DFT results

CeNdS3 [Pnma]
functional: r2SCAN meta-GGA
mean Bader atomic volume of cerium: 19.8 Å^3
mean Bader atomic volume of neodymium: 18.8 Å^3
mean Bader atomic volume of sulfur: 27.4 Å^3

CHfInZr [P-3m1]
functional: r2SCAN meta-GGA
mean Bader atomic volume of hafnium: 14.4 Å^3
mean Bader atomic volume of zirconium: 14.5 Å^3
mean Bader atomic volume of indium: 28.5 Å^3
mean Bader atomic volume of carbon: 14.6 Å^3

Ca2RhPt2 [Immm]
functional: r2SCAN meta-GGA
mean Bader atomic volume of calcium: 13.5 Å^3
mean Bader atomic volume of rhodium: 24.6 Å^3
mean Bader atomic volume of platinum: 25.9 Å^3

La2Te5O13 [P-1]
functional: r2SCAN+rVV10
mean Bader atomic volume of lanthanum: 18.0 Å^3
mean Bader atomic volume of tellurium: 18.9 Å^3
mean Bader atomic volume of oxygen: 15.3 Å^3

Cu2Pd8Ti [C2/m]
functional: r2SCAN meta-GGA
mean Bader atomic volume of titanium: 9.3 Å^3
mean Bader atomic volume of palladium: 15.7 Å^3
mean Bader atomic volume of copper: 11.5 Å^3

YPd15Sn4 [P4/mmm]
functional: r2SCAN meta-GGA
mean Bader atomic volume of yttrium: 13.1 Å^3
mean Bader atomic volume of palladium: 16.6 Å^3
mean Bader atomic volume of tin: 15.6 Å^3

Cr2MnO8Ta [Cmmm]
functional: r2SCAN+U
mean Bader atomic volume of manganese: 6.8 Å^3
mean Bader atomic volume of chromium: 7.2 Å^3
mean Bader atomic volume of tantalum: 8.8 Å^3
mean Bader atomic volume of oxygen: 11.5 Å^3

C6H6O3 [P-1]
functional: r2SCAN+rVV10
mean Bader atomic volume of carbon: 8.8 Å^3
mean Bader atomic volume of hydrogen: 5.3 Å^3
mean Bader atomic volume of oxygen: 15.2 Å^3

KEr(NH2)4 [C2/c]
functional: r2SCAN meta-GGA
mean Bader atomic volume of potassium: 20.9 Å^3
mean Bader atomic volume of erbium: 13.7 Å^3
mean Bader atomic volume of nitrogen: 18.7 Å^3
mean Bader atomic volume of hydrogen: 5.1 Å^3

CoPd2Te6 [C2/m]
functional: r2SCAN+rVV10
mean Bader atomic volume of cobalt: 12.4 Å^3
mean Bader atomic volume of palladium: 18.1 Å^3
mean Bader atomic volume of tellurium: 27.7 Å^3

ScZnIn2 [Ama2]
functional: r2SCAN meta-GGA
mean Bader atomic volume of scandium: 12.8 Å^3
mean Bader atomic volume of zinc: 19.8 Å^3
mean Bader atomic volume of indium: 24.8 Å^3

AgCe2KSe4 [Cmcm]
functional: r2SCAN+rVV10
mean Bader atomic volume of potassium: 21.7 Å^3
mean Bader atomic volume of silver: 21.4 Å^3
mean Bader atomic volume of cerium: 21.3 Å^3
mean Bader atomic volume of selenium: 36.1 Å^3

Br3I2Rb6 [C2/m]
functional: r2SCAN+rVV10
mean Bader atomic volume of rubidium: 33.8 Å^3
mean Bader atomic volume of iodine: 65.0 Å^3
mean Bader atomic volume of bromine: 51.3 Å^3

GeNi7 [P-6m2]
functional: r2SCAN meta-GGA
mean Bader atomic volume of nickel: 10.6 Å^3
mean Bader atomic volume of germanium: 12.3 Å^3

Ca2ScRh5Si2 [P4/mbm]
functional: r2SCAN meta-GGA
mean Bader atomic volume of calcium: 12.2 Å^3
mean Bader atomic volume of scandium: 10.8 Å^3
mean Bader atomic volume of rhodium: 21.9 Å^3
mean Bader atomic volume of silicon: 10.6 Å^3

Ag6SbZn [P4/mmm]
functional: r2SCAN meta-GGA
mean Bader atomic volume of silver: 17.8 Å^3
mean Bader atomic volume of zinc: 14.5 Å^3
mean Bader atomic volume of antimony: 22.2 Å^3